{"formula": "Cu2MnSiSe4", "sg": "I-42m, #121", "case": "(001) biaxial strain, ε = -0.8%", "xc": "LDA", "maximum spin magnetic moment on a single atom [μB]": 4.066}
{"formula": "ordered Na0.5Li0.5MgI3", "sg": "Cm, #8", "xc": "GGA-PBEsol", "CBM effective mass [m_e]": 0.29}
{"formula": "Hf2NiSn3", "sg": "R-3m", "xc": "GGA-PBEsol", "incompressibility [GPa]": 114}
{"formula": "BaCa2O3", "sg": "Immm, #71", "xc": "MACE-MPA-0 (machine-learned potential)", "remark": "without LO-TO splitting", "highest Γ-point phonon frequency [cm-1]": 436}
{"formula": "ordered CsSnCl2.5I0.5", "sg": "Amm2, #38", "case": "(001) biaxial strain, ε = -2%", "xc": "r²SCAN", "theoretical min. direct gap [eV]": 1.351}
{"formula": "Ta7Mo", "sg": "P4/mmm, #123", "xc": "GGA-PBEsol", "unit-cell parameter a [Å]": 4.605, "c [Å]": 6.529, "density [g/cm^3]": 16.34, "average nearest-neighbor distance [Å]": 2.813}
{"formula": "ZnSbO2I", "sg": "P2_1/m, #11", "xc": "HSE", "remark": "doubtful: it relaxed to a cell whose proportions differ from the given one's by over 8%", "incompressibility [GPa]": 17}
{"formula": "Pb3Zn2Te5", "sg": "I-4m2, #119", "case": "fixed Hg3Zn2Te5 cell", "xc": "r²SCAN", "average nearest-neighbor distance [Å]": 2.698, "average of the 4 shortest interatomic distances from the Pb site [Å]": 2.940}
{"formula": "Pd2CdCu3", "sg": "P4/mmm, #123", "xc": "HSE", "density of electronic states g(E) within roughly 0.2 eV on either side of the Fermi level [states/eV per atom]": 0.230}
{"formula": "KNa2Cu3P2", "sg": "R-3m, #166", "xc": "r²SCAN", "lowest zone-centre optic mode frequency (negative when imaginary) [cm-1]": 106.4}
{"formula": "ZrPd3Au2", "sg": "Cmmm, #65", "xc": "BEEF-vdW", "formation energy [eV per atom]": -0.53}
{"formula": "BaScPdCd", "sg": "R3m, #160", "xc": "GAM", "remark": "doubtful: it relaxed to a cell whose proportions differ from the given one's by over 8%", "theoretical E_gap [eV]": 0.00}
{"formula": "AsFCl2", "sg": "Cm, #8", "case": "at 6 GPa", "xc": "r²SCAN+D3(BJ)", "lowest zone-centre optic mode frequency (negative when imaginary) [cm-1]": 97.08}
{"formula": "KIrSe2", "sg": "R-3m", "xc": "DD-r²SCANH", "theoretical min. direct gap [eV]": 1.976}
{"formula": "PdFeOTe", "sg": "P4/nmm, #129", "case": "-1% uniaxial deformation along [110]", "xc": "HSE", "remark": "doubtful: it relaxed to a cell whose proportions differ from the given one's by over 8%", "net spin moment [Bohr magnetons per atom]": 1.12}
{"formula": "MnGa2Se4", "sg": "I-4", "case": "-2.4% biaxial strain in the (001) plane", "xc": "HSE", "lowest zone-centre optic mode frequency (negative when imaginary) [cm-1]": 73.72}